Computed values

zinc-blende GaAs, As$_{\mathrm{Ga}}$-Ga$_{\mathrm{As}}$ associate, charge 0, atom: As with 1 Ga at 2.49 Å and 3 As at 2.49 Å, part of the defect / PBEsol ΔSCF on r2SCAN geometries (remark: such values missed their lab check; one k-point can split like atoms by about 0.3 eV) / As 3d XPS chemical shift relative to the defect-free host 1.21 eV
Al$_2$O$_3$ film on the As-terminated GaAs(001) substrate, As atom (bonded to 1 Al at 2.41 Å, 2 Ga at 2.51 to 2.52 Å and 1 As at 2.51 Å; 2.5 Å from the defect's centre; 1.1 Å into the GaAs from the interface) at an As dangling bond (backed by two Ga) (charge +1; 0.8 Å into the GaAs from the interface) in a stack / r2SCAN ΔSCF on HSE06 geometries (remark: atoms' shifts narrowly missed their lab check; one small model of the interface) / As 3d CLS vs. the same atom with the defect absent 1.41 eV